Task: estimate the r2SCAN result for In3Sr (10-10) (space group P6_3/mmc, No. 194) (2 In termination above In).
Answer: E_vac − E_F 3.9 eV

Task: estimate the r2SCAN result for Ni3Hf2Si4 (101) (space group Cmce, No. 64) (Hf termination above Si).
Answer: E_vac − E_F 4.5 eV

Q: What does r2SCAN give for Heusler InAu2Th (100) (a half layer of Au termination above ThIn)?
A: The E_vac − E_F is 4.3 eV.

Q: What does r2SCAN give for GaTa4C3 (0001) (space group P6_3/mmc, No. 194) (Ta termination above C)?
A: The E_vac − E_F is 4.8 eV.